AgScSrTe₃ (P2₁/m, #11)
functional: HISS+SOC
average electron effective mass: 0.42 m_0

Sc4N2Se3 (C2/m)
functional: SCAN+rVV10
average electron effective mass: 0.79 m_0